DFT results

AuSn3Sb6 in R-3m; DFT-PBEsol; volume per atom: 27.1 Å3/atom